Simulation summary

When Sc2Al (space group P63/mmc, No. 194) is calculated with RPBE, the E_f is -0.34 eV/atom.